DFT results

## the aqueous conversion of [Ru(C2O4)(H2O)4]⁺ (octahedral, doublet, ligand bound by 2 carboxyl O) to [Ru(C2HO4)(OH)(H2O)4]⁺ (octahedral, doublet, ligand bound by 1 carboxyl O, protonated at carboxyl O), balanced by liquid water; ligand, in any protonation state: oxalate
r2SCAN-D4/SMD//B3LYP-D4 with no outer waters results
remark: not checked against measurements
standard Gibbs energy difference (products − reactants) at 25 °C: 21.7 kJ/mol

## aqueous conversion of [Fe(C5H7O2)(H2O)4]⁺ (octahedral, quintet, ligand bound by 2 carbonyl O) to [Fe(C5H7O2)(H2O)3]⁺ (trigonal bipyramidal, quintet, ligand bound by 2 carbonyl O), balanced by liquid water; ligand, in any protonation state: acetylacetonate
PBE0-D3(BJ)/SMD//B3LYP-D4 with no outer waters results
remark: not checked against measurements
standard Gibbs energy difference (products − reactants) at 25 °C: 10.2 kJ/mol

## aqueous conversion of [Ni(HPO4)(H2O)5] (octahedral, triplet, ligand bound by 1 phosphoryl O, protonated at phosphoryl O) to [Ni(HPO4)(H2O)4] (octahedral, triplet, ligand bound by 2 phosphoryl O, protonated at phosphoryl O), balanced by liquid water; ligand, in any protonation state: phosphate
PBE0-D3(BJ)/SMD//B3LYP-D4 with no outer waters results
remark: not checked against measurements
standard Gibbs energy difference (products − reactants) at 25 °C: 18.1 kJ/mol

## aqueous conversion of [Ni(C4H4O6)(H2O)5] (octahedral, triplet, ligand bound by 1 carboxyl O, protonated at alcohol O ×2) to [Ni(C4H4O6)(H2O)4] (octahedral, triplet, ligand bound by 2 carboxyl O, protonated at alcohol O ×2), balanced by liquid water; ligand, in any protonation state: L-tartrate
PBE0-D3(BJ)/SMD//B3LYP-D4 with no outer waters results
remark: not checked against measurements
standard Gibbs energy difference (products − reactants) at 25 °C: 9.6 kJ/mol

## aqueous conversion of [BiF2(OH)(H2O)2] (distorted square pyramidal, singlet) to [BiF2(OH)] (trigonal pyramidal, singlet), balancing H2O in the liquid state
PBE0-D3(BJ)/SMD//B3LYP-D4 with no outer waters results
remark: not checked against measurements
standard Gibbs energy difference (products − reactants) at 25 °C: -8.6 kJ/mol

## aqueous conversion of [La(OH)2(H2O)5]⁺ (distorted pentagonal bipyramidal, singlet) to [La(OH)2(H2O)3]⁺ (square pyramidal, singlet), balancing H2O in the liquid state
r2SCAN-D4/SMD//B3LYP-D4 with no outer waters results
remark: not checked against measurements
standard Gibbs energy difference (products − reactants) at 25 °C: -7.2 kJ/mol

## the aqueous conversion of [Cu(NH3)(OH)(H2O)3]⁺ (square pyramidal, doublet) to [Cu(NH3)(OH)(H2O)4]⁺ (octahedral, doublet), balanced by liquid water
ωB97M-V/SMD//B3LYP-D4 with no outer waters results
remark: not checked against measurements
standard Gibbs energy difference (products − reactants) at 25 °C: 6.3 kJ/mol

## aqueous conversion of [Ce(H3SiO4)(OH)(H2O)6]⁺ (square antiprismatic, doublet, ligand bound by 1 O, protonated at O ×3) to [Ce(H3SiO4)(OH)(H2O)4]⁺ (octahedral, doublet, ligand bound by 1 O, protonated at O ×3), balanced by liquid water; ligand, in any protonation state: silicate
r2SCAN-D4/SMD//B3LYP-D4 with no outer waters results
remark: not checked against measurements; Ce's f orbital was held fixed, which can move it by several kJ/mol
standard Gibbs energy difference (products − reactants) at 25 °C: 13.0 kJ/mol

## the aqueous conversion of [Mo(OH)3(H2O)3]⁺ (distorted octahedral, triplet) to [Mo(OH)3(H2O)2]⁺ (trigonal bipyramidal, triplet), balanced by liquid water
PBE0-D3(BJ)/SMD//B3LYP-D4 with no outer waters results
remark: not checked against measurements
standard Gibbs energy difference (products − reactants) at 25 °C: -5.9 kJ/mol

## aqueous conversion of [Ta(C2O4)(OH)4]⁻ (distorted octahedral, singlet, ligand bound by 2 carboxyl O) to [TaO(C2O4)(OH)2(H2O)]⁻ (octahedral, singlet, ligand bound by 2 carboxyl O), balanced by liquid water; ligand, in any protonation state: oxalate
ωB97M-V/SMD//B3LYP-D4 with no outer waters results
remark: not checked against measurements
standard Gibbs energy difference (products − reactants) at 25 °C: 3.6 kJ/mol

## change from [NbO(OH)₃(H₂O)₂] (distorted octahedron, spin multiplicity 1) to [NbO(OH)₃(H₂O)] (trigonal bipyramid, spin multiplicity 1) in aqueous medium, balancing H2O in the liquid state
PBE0-D3(BJ)/SMD//B3LYP-D4 with no outer waters results
remark: not checked against measurements
standard Gibbs energy difference (products − reactants) at 25 °C: -6.0 kJ/mol

## aqueous conversion of [Fe(CN)2(H2O)4] (octahedral, quintet, ligand bound by 2 C) to [Fe(CN)2(H2O)3] (trigonal bipyramidal, quintet, ligand bound by 2 C), balanced by liquid water; ligand, in any protonation state: cyanide
ωB97M-V/SMD//B3LYP-D4 with no outer waters results
remark: not checked against measurements
standard Gibbs energy difference (products − reactants) at 25 °C: -2.3 kJ/mol